We ran PBE+D3(BJ) on WMoS2Se2 in P-6m2 (+0.5% biaxial strain in the (0001) plane) and found that its strain along the (0001) plane normal is -0.178 %. We ran DFT (PBE) on alpha-GaPO4 in P3_121 (biaxial ε∥ = +2%, (0001) plane) and found that its strain along the (0001) plane normal is -1.032 %. We ran DFT (PBE) on trigonal La3YO6 in P3m1 (biaxial ε∥ = +0.5%, (0001) plane) and found that its strain along the (0001) plane normal is -0.553 %. When TaMoS4 in P-6m2 (-2% biaxial strain in the (0001) plane) is calculated with PBE+D3(BJ), the strain along the (0001) plane normal is 0.515 %. When trigonal SnSi3C2Ge2 in P3m1 (biaxial ε∥ = -1%, (0001) plane) is calculated with DFT-LDA, the strain along the (0001) plane normal is 0.407 %. We ran DFT (PBE) on hexagonal BaVSe3 (biaxial ε∥ = +1.5%, (0001) plane) and found that its strain along the (0001) plane normal is -0.840 %. We ran DFT (PBEsol) on rhombohedral Ba2OS in R-3m (biaxial ε∥ = -1%, (0001) plane) and found that its strain along the (0001) plane normal is 0.877 %. When GaPbTe in R-3m (-0.5% biaxial strain in the (0001) plane) is calculated with rev-vdW-DF2, the strain along the (0001) plane normal is 0.262 %. When rhombohedral Cr3FeSi4 in R3 (biaxial ε∥ = +2.4%, (0001) plane) is calculated with DFT (PBE), the strain along the (0001) plane normal is -1.572 %. When rhombohedral CaPbF4 in R-3m (biaxial ε∥ = -1%, (0001) plane) is calculated with DFT (PBEsol), the strain along the (0001) plane normal is 1.079 %. When WMo3S3Se5 in P3m1 (+0.8% biaxial strain in the (0001) plane) is calculated with PBE+D3(BJ), the strain along the (0001) plane normal is -0.294 %. We ran DFT (PBEsol) on trigonal MgCo6Si4Ge2 in P3m1 (biaxial ε∥ = +2%, (0001) plane) and found that its strain along the (0001) plane normal is -0.744 %. We ran DFT (PBEsol) on trigonal MoSi2C3 in P3m1 (biaxial ε∥ = +1.5%, (0001) plane) and found that its strain along the (0001) plane normal is -0.691 %. When MoZrSe4 in P-6m2 (-2% biaxial strain in the (0001) plane) is calculated with rev-vdW-DF2, the strain along the (0001) plane normal is 0.859 %. We ran r2SCAN+D3(BJ) on hexagonal MoReS2Se2 in P-6m2 (biaxial ε∥ = +1%, (0001) plane) and found that its strain along the (0001) plane normal is -0.905 %. We ran r2SCAN meta-GGA on LiNbO3-type MnTiO3 (biaxial ε∥ = -1.5%, (0001) plane) and found that its strain along the (0001) plane normal is 1.479 %.